Calculated properties

r2SCAN + transition-state theory with a kT/h prefactor gives a Ga dangling-bond centre with two As and one O neighbours near the interface of Al2O3 and cation-terminated In0.5Ga0.5As(001) (0.5 Å into the In0.5Ga0.5As from interface 2, the lower cation-terminated (001) face of In0.5Ga0.5As against Al2O3, total charge -1, reaction: Ga-H + H in a bond of the channel → bare Ga + H2) (remark: one path at one site in one model; the bonds that change differ from those named; not checked against measurements) a log10 kf (kf in s⁻¹, ZPE-corrected) at 125 °C of 5.3, a log10 kf (kf in s⁻¹, ZPE-corrected) at 400 °C of 8.6, a log10(k_rev/s⁻¹) with zero-point energy correction at 125 °C of 6.7 and a log10(k_rev/s⁻¹) with zero-point energy correction at 400 °C of 9.4. harmonic transition-state theory on rev-vdW-DF2 gives the reaction Al(CH3CH(CH2)CH3)3* → Al(CH3CH(CH2)CH3)2* + CH3CH(CH2)CH3* on Al-terminated RuAl(100) precovered with 3.7 Cl per nm² (1.61 nm² cell) (remark: this method missed its lab check on clean surfaces' barriers; may be too fast, as any rise to the separated fragments isn't counted) a log10 of the forward rate constant in s⁻¹ at 200 °C of 5.8, a log10 of the forward rate constant in s⁻¹ at 300 °C of 7.1, a log10 of the forward rate constant in s⁻¹ at 400 °C of 8.0 and a log₁₀ of the reaction probability per gas-surface collision at 300 °C, without blocking by the layer of 0.0. LAK on r2SCAN geometries gives an In atom (bonded to 5 O; 3.98 Å from the defect) at an O vacancy (charge +2; the missing O was bonded to 3 In and 1 Ga; nearest metals Ga at 2.0 Å, In at 2.3 Å, In at 2.7 Å, In at 2.8 Å and In at 3.1 Å) in amorphous In-Ga-O with In:Ga = 3:1 (remark: such values missed their lab check, which had only other elements; a learned potential made the glass; the sign means little, as η is near 1) a ¹¹⁵In quadrupole coupling C_Q (eQV_zz/h) of -132 MHz. PBEsol on rescaled r2SCAN geometries gives cleavage through a sheet of Cd on Mo sites in the (100) plane of Mo (Im-3m) (2.52 Cd per nm² or 1 per 4 primitive cells of the plane, neutral cell, cut between atomic planes 1.58 Å apart) (remark: not checked against measurements; may be of another magnetic state) a change in rigid work of separation per Cd atom relative to the pure crystal of -2.81 eV, a maximum traction under rigid separation (estimated at the r2SCAN peak-traction opening) of 36.6 GPa and an estimated change in peak cohesive stress (σ_max − σ_max,pure)/σ_max,pure at the r2SCAN peak-traction opening of -13.2 %. RPBE gives Mg at the coincidence interface of Cu(111) with N-terminated wurtzite AlN(000-1) (one solute atom per 0.72 nm², matched at 13:9 surface cells, rotated by 13.9°, AlN strained by -2.2% and -2.2%) (remark: the same calculation in r2SCAN missed its lab check; an idealized interface, with no sites tried inside the AlN; the cell's two interfaces act on each other across the thin layer; the fracture surfaces are metastable; the conductor would break within itself first) a Rice-Wang ΔW_sep per solute, solute retained on the cleaved Cu surface (< 0 embrittling) of 0.78 eV. r2SCAN+rVV10 predicts that a capacitor stack at 0 V (film: wurtzite Zn0.67Mg0.33O (0001), both electrodes: B-terminated TiB2 (0001)) (8 cation planes thick, ordered alloy with zigzag chains of the rarer cation, AlB2-type TiB2 strained to fit the film, abrupt single-domain model, at the interface that the polarization points away from) (remark: not checked against measurements; the electrode is strained by up to 7.3%; an electrode reconstructed) has an areal density of O(film)–B(electrode) contacts of 11.0 per nm², a shortest O(film)–B(electrode) distance of 1.47 Å, an average length of interfacial contacts between O atoms of the film and B atoms of the electrode of 1.53 Å, an areal density of Mg(film)–B(electrode) contacts of 7.3 per nm², a shortest Mg(film)–B(electrode) distance of 2.59 Å and an average length of interfacial contacts between Mg atoms of the film and B atoms of the electrode of 2.64 Å. LC-ωPBE-D3(BJ)/SMD//B3LYP-D4 with no outer waters gives the aqueous conversion of [Ce(C4H4O6)(OH)(H2O)5] (distorted pentagonal bipyramidal, doublet, ligand bound by 1 carboxyl O, protonated at alcohol O ×2) to [Ce(C4H4O6)(OH)(H2O)3] (pentagonal bipyramidal, doublet, ligand bound by 1 alcohol OH and 2 carboxyl O, protonated at alcohol O and coordinated alcohol O) (balanced by liquid water; ligand, in any protonation state: L-tartrate) (remark: not checked against measurements) a ΔG° at 25 °C of -15.7 kJ mol⁻¹. transition-state theory on r2SCAN+rVV10 predicts that a single Co adatom on Ru(0001) with a quarter monolayer of O (remark: not checked against measurements; functionals disagree on its spin; the slab's magnetism may be an artefact; the added element's arrangement is assumed; only a scale, as the barrier is under 3 kT) has a per-path rate constant for hopping in the lowest-barrier direction at 400 °C of 2e+11 s⁻¹. DFT (r2SCAN) gives a chromium interstitial defect in trigonal yttrium oxyfluoride (remark: this charge state isn't settled; may be far off, from a poor partition) a Q_Bader(Cr), q = -2 of 0.72 e. harmonic transition-state theory on rev-vdW-DF2 predicts that the reaction SiHCl3* → SiCl3* + H* on Ru/Si-terminated CsCl-type RuSi(110) precovered with 6.2 CO per nm² (0.97 nm² cell) (remark: this method missed its lab check on clean surfaces' barriers; DFT didn't follow the whole path; may be too fast, as any rise to the separated fragments isn't counted) has a log10 of the forward rate constant in s⁻¹ at 200 °C of 8.9, a log10 of the forward rate constant in s⁻¹ at 300 °C of 9.4, a log10 of the forward rate constant in s⁻¹ at 400 °C of 9.7 and a log₁₀ of the reaction probability per gas-surface collision at 300 °C, without blocking by the layer of -2.7. r2SCAN+rVV10 gives the reaction Si-O + H2 → Si-H + H-O of one molecule with one Si-O bond in glassy SiO_x at x = 1.75 (Si40O70 structural model) (single site selected for low ETS, d(Si–O) = 1.65 Å, θ(Si–O–Si) = 146°, attacked Si bonded to 2 O + 2 Si, leaving O to 2 Si) (remark: this method missed its lab check on reaction energies; the glass is a bond-switching model) a reaction Gibbs energy at 25 °C and 1 bar partial pressure of each gas of 1.71 eV, a reaction Gibbs energy at 400 °C and 1 bar partial pressure of each gas of 2.15 eV and a reaction Gibbs energy at 900 °C and 1 bar partial pressure of each gas of 2.75 eV. DD-PBE0 on HSE06 geometries predicts that a tin substitutional on hafnium next to a nitrogen interstitial defect in monoclinic hafnia (P21/c) (charge +2, spin 1/2, about C1 symmetry, nucleus: Hf with 7 O at 2.06 to 2.27 Å and 1 N at 2.38 Å, 2.38 Å from the atom with the most spin) (remark: the isotropic part lacks core polarization) has a ¹⁷⁷Hf Fermi contact hyperfine interaction of -8.51 MHz and a dipolar ¹⁷⁷Hf hyperfine coupling constant T (A∥ = a_iso + 2T) of -0.66 MHz. DFT (r2SCAN) predicts that orthorhombic Lu2Ni2Al (Immm) (remark: not checked against measurements) has a square of the intraband plasma energy along the a axis of 31.7 eV², a bb component of the squared intraband plasma frequency, (ħω_p,bb)² of 7.93 eV² and a c-axis Drude plasma energy squared of 16.8 eV². LAK ΔSCF on r2SCAN geometries gives an O atom (neighbours Ga at 1.87 Å (which has 4 O), Ga at 2.00 Å (5 O), In at 2.11 Å (4 O), In at 2.56 Å (5 O)) in amorphous In-Ga-O with In:Ga = 1:1 (defect-free quenched configuration #5) (remark: not checked against measurements; a learned potential made the glass) a XPS chemical shift ΔEb of the O 1s level relative to its mean in the defect-free film of 0.48 eV. DD-r2SCAN predicts that a hafnium substitutional on silicon next to a nitrogen-site vacancy in beta-silicon nitride (P63/m) (N site in a shell of 3 Si, mean radius 1.73 Å, charge states +3 and +2 with net moments of 0 μB and 1 μB respectively, the +2 state being metastable) (remark: one charge is never the lowest (negative U); one vibration describes it poorly; such values missed their lab check) has a Huang-Rhys parameter for charge state +3, from the relaxed geometry of charge state +2 of 48, an accepting-mode phonon energy ħΩ for charge state +3, along the +3/+2 configuration coordinate of 28 meV, a Huang-Rhys parameter for charge state +2, from the relaxed geometry of charge state +3 of 39, an accepting-mode phonon energy ħΩ for charge state +2, along the +3/+2 configuration coordinate of 42 meV and an emission FWHM at 0 K for electron capture in charge state +3 of 0.50 eV. hybrid DFT (HSE06) gives an aluminum substitutional on silicon in zircon-type ZrSiO4 (charge +1, spin 1, about C2 symmetry, nucleus: O with 1 Si at 1.63 Å and 2 Zr at 2.12 to 2.34 Å, 2.79 Å from the atom with the most spin, mean of 2 alike) (remark: a lower, rearranged state exists) a smallest-magnitude principal value of the ¹⁷O hyperfine tensor of 0.34 MHz, an intermediate-magnitude principal value of the ¹⁷O hyperfine tensor of 0.49 MHz, a ¹⁷O principal hyperfine coupling constant (largest in magnitude) of -8.80 MHz and a core-polarization contribution to the ¹⁷O isotropic hyperfine coupling constant of 2.45 MHz. G0W0@ωB97X-D3(BJ)//ωB97X-D3(BJ) gives gaseous Rh(cod) (name: (1,5-cyclooctadiene)rhodium) (remark: not checked against measurements) an ionisation energy of occupied level 7, counted from the highest, degenerate levels grouped of 8.1 eV, an ionisation energy of occupied level 8, counted from the highest, degenerate levels grouped of 9.6 eV, an ionisation energy of occupied level 9, counted from the highest, degenerate levels grouped of 10.0 eV, an ionisation energy of occupied level 10, counted from the highest, degenerate levels grouped of 11.3 eV, an ionisation energy of occupied level 11, counted from the highest, degenerate levels grouped of 12.0 eV and an ionisation energy of occupied level 12, counted from the highest, degenerate levels grouped of 12.3 eV. r2SCAN+rVV10 gives CO2 on the clean wurtzite ZnO(10-10) surface (adsorbed as the whole molecule, 0.75 per square nanometre) an adsorption energy (negative if bound) of -1.28 eV. harmonic transition-state theory on r2SCAN+rVV10//rev-vdW-DF2 predicts that the reaction Rh(hfac)(CO)2* → Rh(hfac)(CO)* + CO* on Rh(111) precovered with 7.6 O per nm² (1.57 nm² cell, hfac: hexafluoroacetylacetonate) (remark: the same calculation in rev-vdW-DF2 missed its lab check on clean surfaces' barriers; the layer has a lower arrangement that the search missed; the layer rearranges into a higher form than its reference, and a lower one may exist; the search may have missed a lower arrangement of the layer; the slab's lower magnetic state isn't used; may be too fast, as any rise to the separated fragments isn't counted) has a log₁₀ of the reaction probability per gas-surface collision at 300 °C, without blocking by the layer of 0.0. DFT (r2SCAN) predicts that B replacing Ga at a screw-type threading dislocation with a c-type Burgers vector in hexagonal gallium(III) nitride (GaN) (P63mc) (screw dislocation, b = [0001], line parallel to b, lowest-energy core configuration found, 1 defect per 10.4 Å of dislocation length) (remark: this method missed its lab check in Si; the core shifts or is rebuilt, so it depends on the defects' spacing) has a dislocation binding energy for a Fermi level 1.02 eV above the valence band maximum, positive if attractive of 2.50 eV and a dislocation binding energy for a Fermi level 2.25 eV above the valence band maximum, positive if attractive of 2.20 eV. hybrid DFT (HSE06) gives a gallium substitutional on aluminum next to a nitrogen substitutional on oxygen in α-aluminum oxide (global-minimum configuration found for each charge state) (remark: the spin is unsure; the supercell may bias an open shell's anisotropy; not checked against measurements) a Fermi level above EV at which the stable charge state changes between +1 and 0, for a hydrostatic volume change of -1.5% of 1.285 eV, a Fermi level above EV at which the stable charge state changes between +1 and 0, for a hydrostatic volume change of +1.5% of 1.343 eV, a CTL (+1/0) referenced to the valence band edge, -2% in-plane biaxial strain on (001) of 1.071 eV, a CTL (+1/0) referenced to the valence band edge, +2% in-plane biaxial strain on (001) of 1.342 eV, an ε(+1/0) − E_VBM for the lowest-energy orientation under [100] uniaxial stress at -1% strain of 1.282 eV and an ε(+1/0) − E_VBM for the lowest-energy orientation under [100] uniaxial stress at +1% strain of 1.320 eV. r2SCAN with semicore states gives an O atom (bonded to 1 In and 3 Zn at 1.93 to 2.37 Å) in a-In–Ga–Zn–O with cation ratio In:Ga:Zn = 5:1:6 (defect-free quenched configuration #7) (remark: such values missed their lab check; a learned potential made the glass) a C_Q(¹⁷O) of 3.13 MHz. RPBE on rescaled r2SCAN geometries predicts that a freestanding (100) thin film (t = 1.35 nm) of cubic hafnium mononitride (HfN) (Fm-3m) (number of atomic layers N = 6) (remark: not checked against measurements) has an energy ΔE above the bulk crystalline phase (T = 0 K) of 0.135 eV/atom and an effective surface energy γ_eff at 0 K (excess energy per nominal area) of 1.25 J/m2. PBEsol on HSE06 geometries gives Y on Al's site next to interstitial N in wurtzite AlN (P63mc) (charge 0, spin 1/2, about Cs symmetry, nucleus: Al with 4 N at 1.90 to 1.92 Å, 2.96 Å from the atom with the most spin) (remark: the isotropic part lacks core polarization) an isotropic component of the aluminum-27 hyperfine interaction of -2.72 MHz and a ²⁷Al anisotropic hyperfine constant b (A∥ = a + 2b) of 0.39 MHz.